{"compound": "monoclinic AgCdInS3", "space_group": "Cm", "method": "PET-OMat-S (machine-learned potential)", "remark": "without LO-TO splitting", "highest phonon wavenumber at q = 0 (without LO–TO splitting) [cm^-1]": 315}
{"compound": "tetragonal Mg2La3Ag", "space_group": "P4/mmm", "system": "(101) slab, 11.0 Å film", "method": "r²SCAN+SOC", "remark": "doubtful: it includes the strain energy of another functional's geometry", "E_surf [J/m2]": 0.93}
{"compound": "tetragonal GaAl2BN4", "space_group": "I-4", "method": "PET-MAD-S 1.6+D3(BJ) (machine-learned potential)", "Voigt–Reuss–Hill shear modulus [GPa]": 153.9, "aggregate Young's modulus Y (VRH) [GPa]": 377.4, "elastic constant C11 [GPa]": 366.1, "elastic constant C12 [GPa]": 158.7, "elastic constant C13 [GPa]": 168.1, "elastic constant C33 [GPa]": 343.4}
{"compound": "hexagonal Mn2Fe5Co", "space_group": "P-6m2", "method": "MACE-MPA-0 (machine-learned potential)", "Voigt–Reuss–Hill shear modulus [GPa]": 78.98, "aggregate Young's modulus Y (VRH) [GPa]": 204.8, "elastic constant C11 [GPa]": 314.5, "elastic constant C12 [GPa]": 154.0, "elastic constant C13 [GPa]": 63.11, "elastic constant C33 [GPa]": 327.8}
{"compound": "monoclinic InAl2NAs2", "space_group": "Cm", "system": "(010) slab, 5.6 Å film", "method": "r2SCAN meta-GGA", "EA [eV]": 4.29}
{"compound": "triclinic BaAl4SeS6", "space_group": "P1", "system": "middle pair", "method": "SevenNet-0 (machine-learned potential)", "pair interaction energy (negative = attractive) [eV]": -0.002}
{"compound": "TaWS3Se", "system": "2D sheet", "method": "r²SCAN+SOC", "near-Fermi-level density of states (DOS, window half-width ≈ 0.4 eV) [states/eV per atom]": 0.372}
{"compound": "hexagonal CaYPt4In2", "space_group": "P-6m2", "system": "(11-20) slab, 6.8 Å film", "method": "r2SCAN meta-GGA", "E_vac − EF [eV]": 3.86}